Computed values

ωB97M-V//ωB97X-D3(BJ) gives gaseous SeMe(SiH3) (name: methyl(silyl)selenium) a Se 4p component of the MO hosting the attached electron after dissociation of the anion of 86 %, a C 2p component of the MO hosting the attached electron after dissociation of the anion of 6 %, a H 1s component of the MO hosting the attached electron after dissociation of the anion of 5 % and a r_rms of the excess-electron orbital (fragmented anion) of 1.9 Å.
ωB97M-V//ωB97X-D3(BJ) gives gaseous Se(iPr)2 (name: diisopropylselenium) (remark: the ion is at best metastable) a Se 4p component of the MO hosting the attached electron after dissociation of the anion of 90 %, a C 2p component of the MO hosting the attached electron after dissociation of the anion of 4 % and a r_rms of the excess-electron orbital (fragmented anion) of 1.8 Å.